First-principles data

Q: What does rev-vdW-DF2 give for the reaction CH3OH* → CH3* + OH* on Mo(110) precovered with 2.3 acac per nm² (1.75 nm² cell, acac: acetylacetonate) (remark: the layer has a lower arrangement that the search missed; the barrier may be too low, as DFT didn't follow the whole path)?
A: The breaking C-O bond distance at the TS is 2.14 angstrom, the magnitude of the TS imaginary frequency with the slab atoms held fixed is 362 cm⁻¹, the net adsorbate charge at the transition state from Bader analysis is -0.40 e and the ZPVE correction to the forward barrier height is -0.17 eV.